Computed values

PW91 gives HfMoN<sub>2</sub> (P3m1, trigonal) (fixed TiMoN<sub>2</sub> cell) a density of states within about 0.2 eV of the Fermi level of 0.474 states/eV per atom.
LDA gives GeSiCSn (Cm, monoclinic) (+1.5% (001) biaxial strain, out-of-plane dimension fixed) a density of states within about 0.2 eV of the Fermi level of 0.275 states/eV per atom.
PBEsol predicts that Ta<sub>4</sub>WC<sub>5</sub> (I4/m, tetragonal) has a density of states within about 0.2 eV of the Fermi level of 0.347 states/eV per atom.
LAK gives HfTi<sub>2</sub>NiSi<sub>4</sub> (Pm, monoclinic) (-1.5% [001] uniaxial strain) a density of states within about 0.2 eV of the Fermi level of 0.428 states/eV per atom.
PBE predicts that Au (gold) has a density of states within about 0.2 eV of the Fermi level of 0.291 states/eV per atom, a mean Fermi velocity of 13.29 10⁵ m/s, a shear modulus (Hill average) of 20.01 GPa, a Young's modulus (Hill average) of 57.32 GPa, an elastic constant C11 of 149.8 GPa and an elastic constant C12 of 137.1 GPa. In experiments on Au (Fm-3m), the shear modulus is 28 GPa (fcc, polycrystal), the Young's modulus is 82.7 GPa (298 K), the C11 is 190 GPa and the C12 is 159 GPa (fcc).
PBEsol predicts that GaBi (gallium bismide) (P6<sub>3</sub>/mmc, hexagonal) has a density of states within about 0.2 eV of the Fermi level of 0.561 states/eV per atom.
r2SCAN predicts that LiMg<sub>7</sub> (P-6m2, hexagonal) has a density of states within about 0.2 eV of the Fermi level of 0.332 states/eV per atom.
PBEsol gives Ni3Cu2Al5 (P4/mmm) (+3% uniaxial strain along [110], other dimensions held) (remark: doubtful: the k-mesh, or the interpolation on it, may be too coarse) a density of states within about 0.2 eV of the Fermi level of 0.267 states/eV per atom.
LAK gives rock-salt tantalum(IV) carbide (-2% [111] uniaxial strain) a density of states within about 0.2 eV of the Fermi level of 0.285 states/eV per atom and a mean Fermi velocity of 10.43 10⁵ m/s.
PBEsol gives WNbMo<sub>2</sub> (P2/m, monoclinic) a density of states within about 0.2 eV of the Fermi level of 0.453 states/eV per atom and a mean Fermi velocity of 7.350 10⁵ m/s.
RPBE predicts that PtCo3SnS2 (R-3m) (remark: doubtful) has a density of states within about 0.2 eV of the Fermi level of 0.797 states/eV per atom and a spin polarisation near the Fermi level of -22.05 %.
PBEsol gives Rh6PbGe (P-6m2) a density of states within about 0.2 eV of the Fermi level of 0.853 states/eV per atom.
revTPSS gives NbWMoSi6 (Fmm2) (-1.2% biaxial strain in the (001) plane) a density of states within about 0.2 eV of the Fermi level of 0.276 states/eV per atom.
LDA gives ZrTiSi2 (Pmc21) (+1.2% biaxial strain in the (001) plane) a density of states within about 0.2 eV of the Fermi level of 0.299 states/eV per atom.
PBEsol gives PdPtSbAs (P3m1) a density of states within about 0.2 eV of the Fermi level of 0.556 states/eV per atom and a mean Fermi velocity of 6.094 10⁵ m/s.
PBEsol predicts that A15 V3Pb (Pm-3n) has a density of states within about 0.2 eV of the Fermi level of 1.522 states/eV per atom.
vdW-DF-cx predicts that MgCu2-type SrAl<sub>2</sub> (Fd-3m, cubic) has a density of states within about 0.2 eV of the Fermi level of 0.487 states/eV per atom.
rev-vdW-DF2 predicts that RuIr (P-6m2, hexagonal) (-3% (0001) biaxial strain, out-of-plane dimension fixed) has a density of states within about 0.2 eV of the Fermi level of 0.862 states/eV per atom, a mean Fermi velocity of 5.870 10⁵ m/s, an energy relative to the unstrained cell of 74.19 meV/atom and a mean in-plane stress, positive in tension of -30.77 GPa.
LDA predicts that PtZnAl4 (I422) (+0.8% uniaxial strain along [001]) has a density of states within about 0.2 eV of the Fermi level of 0.352 states/eV per atom, an energy relative to the unstrained cell of 0.549 meV/atom and a uniaxial stress, positive in tension of 1.241 GPa.
vdW-DF predicts that ZrPt<sub>2</sub>Se<sub>6</sub> (P-3m1, trigonal) has a density of states within about 0.2 eV of the Fermi level of 0.138 states/eV per atom.
r2SCAN+D3(BJ) predicts that TaWS<sub>4</sub> (P-6m2, hexagonal) (+1.5% biaxial strain parallel to (0001)) has a density of states within about 0.2 eV of the Fermi level of 0.400 states/eV per atom, an energy relative to the unstrained cell of 7.464 meV/atom and a mean in-plane stress, positive in tension of 4.184 GPa.
PBEsol predicts that RuNiSi<sub>4</sub> (R-3m, rhombohedral) (external pressure of 8 GPa) has a density of states within about 0.2 eV of the Fermi level of 0.328 states/eV per atom.
PBE predicts that SrCaW<sub>2</sub>S<sub>6</sub> (P4/mmm, tetragonal) (remark: doubtful) has a density of states within about 0.2 eV of the Fermi level of 0.335 states/eV per atom.
revPBE gives RhAl<sub>4</sub> (I4/m, tetragonal) a density of states within about 0.2 eV of the Fermi level of 0.359 states/eV per atom.